Calculated properties

Experiment gives undoped SiC (24R, R3m) a band gap of 2.73 eV (indirect, exciton energy gap, free-exciton binding energy not added, low temperature, optical absorption and luminescence). WC gives the point defect As_C (site 3 of 8) in 24R-SiC (x_As = 4.17%) a calculated widest gap near the Fermi level of 1.253 eV and a calculated gap between filled and empty levels of 0.000 eV.
MACE-MPA-0 (machine-learned potential) gives the (010) SnS surface [No. 62] (slab thickness = 8.0 Å) a surface energy of 0.3 J/m².